r2SCAN on HSE06 geometries run on wurtzite AlN [P63mc], Mg on Al's site next to Mg on Al's site, charge 0, spin 1, about Cs symmetry, nucleus: Al with 4 N at 1.87 to 1.91 Å, 4.43 Å from the atom with the most spin, mean of 2 alike (remark: the isotropic part lacks core polarization) finished: ²⁷Al Fermi contact coupling A_iso = -11.1 MHz, ²⁷Al dipolar hyperfine coupling b (A∥ = a_iso + 2b) = 0.42 MHz
DD-PBE0 on HSE06 geometries run on sapphire (alumina), pair made of Al-site Ca and the Al vacancy, charge -3, spin 1/2, about C1 symmetry, nucleus: Al with 6 O at 1.83 to 1.98 Å, 1.83 Å from the atom with the most spin (remark: the isotropic part lacks core polarization) finished: ²⁷Al Fermi contact coupling A_iso = -28.5 MHz, ²⁷Al dipolar hyperfine coupling b (A∥ = a_iso + 2b) = 0.97 MHz